r²SCAN+U predicts that Ca2PuO4 (Pbam) has a heat of formation of -3.39 eV atom⁻¹.